Simulation summary

## triclinic In4Al3P6Sb (P1), substitutional Ge impurity at the P site (site 1 of 6), 1 out of 12
r²SCAN results
a-axis lattice constant: 4.083 Å
b: 7.110 Å
c lattice constant: 12.49 Å
avg. dopant–NN distance (4 neighbors): 2.495 Å
per-atom volume change ΔV/V0: 0.937 %

## tetragonal LaPtAuSi2 (P4/nmm)
r²SCAN results
a-axis lattice constant: 4.346 Å
c lattice constant: 10.02 Å
calculated density: 10.31 g cm⁻³
mean nearest-neighbour distance: 2.638 Å
minimum interatomic distance: 2.431 Å

## hexagonal Mg14InBi (P-6m2), substitutional Ca impurity at the Mg site (next to 1 Bi, 1 In and 10 Mg), 1 out of 42
r²SCAN results
a-axis lattice constant: 6.452 Å
c lattice constant: 10.30 Å
avg. dopant–NN distance (12 neighbors): 3.283 Å
per-atom volume change ΔV/V0: 1.340 %

## lonsdaleite germanium, Li substitutional, Li doping level: 3.12%
r²SCAN results
a-axis lattice constant: 3.984 Å
c lattice constant: 6.653 Å
avg. dopant–NN distance (4 neighbors): 2.459 Å
per-atom volume change ΔV/V0: 0.300 %

## orthorhombic Hf4TiC2N3 (Immm), substitutional Cl impurity at the C site, 1 out of 6
r²SCAN results
a-axis lattice constant: 3.234 Å
b: 4.576 Å
c lattice constant: 16.14 Å
avg. dopant–NN distance (6 neighbors): 2.523 Å
per-atom volume change ΔV/V0: 2.983 %

## triclinic Cd3Tl2Sb3 (P-1), substitutional Pb impurity at the Sb site (next to 3 Cd and 1 Sb), 1 out of 12
PBEsol results
a-axis lattice constant: 4.831 Å
b: 8.915 Å
c lattice constant: 11.96 Å
avg. dopant–NN distance (4 neighbors): 2.927 Å
per-atom volume change ΔV/V0: 0.517 %

## NiAs-type aluminum arsenide, substitutional Li impurity at the Al site, 1 out of 18
r²SCAN results
a-axis lattice constant: 3.762 Å
c lattice constant: 5.888 Å
avg. dopant–NN distance (6 neighbors): 2.639 Å
per-atom volume change ΔV/V0: -0.146 %

## tetragonal magnesium indium selenide (MgIn2Se4) (I-4)
r²SCAN results
a-axis lattice constant: 5.889 Å
c lattice constant: 11.66 Å

## tetragonal MgV2O4 (I41/amd), substitutional Na impurity at the Mg site, 1 out of 4
r²SCAN results
remark: not the ground state
a-axis lattice constant: 5.958 Å
c lattice constant: 8.419 Å
avg. dopant–NN distance (4 neighbors): 2.113 Å
per-atom volume change ΔV/V0: 1.192 %

## La2Rh, (11-20)-oriented film, ~8 Å thick
PBEsol results
a-axis lattice constant: 6.153 Å
b: 7.354 Å
mean nearest-neighbour distance: 2.731 Å
thickness d from the bottommost to the topmost atom: 6.161 Å

## CdZn5S5Se (Cm), P substituting for S (site 1 of 5), 1 in 15
r²SCAN results
a-axis lattice constant: 6.720 Å
b: 3.879 Å
c lattice constant: 19.46 Å
avg. dopant–NN distance (4 neighbors): 2.423 Å
per-atom volume change ΔV/V0: 0.003 %

## rhombohedral MgLaAu4Zn2 (R-3m)
r²SCAN results
a-axis lattice constant: 4.481 Å
c lattice constant: 26.96 Å
calculated density: 11.49 g cm⁻³
mean nearest-neighbour distance: 2.769 Å
minimum interatomic distance: 2.708 Å

## tetragonal V5S4 (I4/m), substitutional Ru impurity at the vanadium site (7-fold site), Ru doping level: 10%
r²SCAN results
a-axis lattice constant: 8.932 Å
c lattice constant: 3.185 Å
avg. dopant–NN distance (7 neighbors): 2.496 Å
per-atom volume change ΔV/V0: 0.588 %

## tetragonal CuIn5 (I4/mcm), substitutional Fe impurity at the Cu site, 1 out of 4
PBEsol results
a-axis lattice constant: 7.018 Å
c lattice constant: 10.95 Å
avg. dopant–NN distance (10 neighbors): 2.825 Å
per-atom volume change ΔV/V0: -1.427 %

## tetragonal RuNi4Pd (P4/mmm)
PBEsol results
a-axis lattice constant: 2.580 Å
c lattice constant: 10.48 Å
calculated density: 10.53 g cm⁻³
mean nearest-neighbour distance: 2.484 Å
mean separation ⟨d⟩ between nickel and its 12 closest neighbors: 2.531 Å

## rhombohedral Ca4Zn3Sn (R-3m)
r²SCAN results
a-axis lattice constant: 5.225 Å
c lattice constant: 25.83 Å

## trigonal Ti2V5W5 (P3m1)
r²SCAN results
a-axis lattice constant: 4.368 Å
c lattice constant: 10.78 Å

## tetragonal NaMnBi (P4/nmm), substitutional Ge impurity at the Bi site, 1 out of 8
PBEsol results
a-axis lattice constant: 4.330 Å
c lattice constant: 7.588 Å
avg. dopant–NN distance (4 neighbors): 2.515 Å
per-atom volume change ΔV/V0: -3.123 %

## Zn3SSe2 (Cc)
HSE06 results
a-axis lattice constant: 6.865 Å
b: 11.90 Å
c lattice constant: 6.863 Å
calculated density: 4.853 g cm⁻³
mean nearest-neighbour distance: 2.391 Å
conventional-cell β: 109.4 degrees

## monoclinic Hf2ZrTaS8 (P2/m), substitutional La impurity at the Hf site (site 1 of 2), 1 out of 4
r2SCAN+D3(BJ) results
a-axis lattice constant: 6.357 Å
b: 3.654 Å
c lattice constant: 11.47 Å
avg. dopant–NN distance (6 neighbors): 2.753 Å
per-atom volume change ΔV/V0: 2.784 %

## hexagonal ordered Ba0.5Ca0.5As (P-6m2)
r²SCAN results
a-axis lattice constant: 4.777 Å
c lattice constant: 6.395 Å
calculated density: 4.299 g cm⁻³
mean nearest-neighbour distance: 2.866 Å
minimum interatomic distance: 2.531 Å

## orthorhombic Zr3GeN (Cmcm)
r²SCAN results
a-axis lattice constant: 3.498 Å
b: 11.19 Å
c lattice constant: 8.637 Å

## wolframite-type magnesium molybdate (P2/c), substitutional Cr impurity at the Mo site, 1 out of 4
HSE06 results
a-axis lattice constant: 4.669 Å
b: 5.683 Å
c lattice constant: 4.819 Å
avg. dopant–NN distance (4 neighbors): 1.695 Å
per-atom volume change ΔV/V0: -1.799 %

## orthorhombic ordered In0.25Ga0.5Al0.25As (Pmm2), substitutional Cd impurity at the In site, 1 out of 4
r²SCAN results
a-axis lattice constant: 4.058 Å
b: 8.109 Å
c lattice constant: 11.71 Å
avg. dopant–NN distance (4 neighbors): 2.618 Å
per-atom volume change ΔV/V0: -0.207 %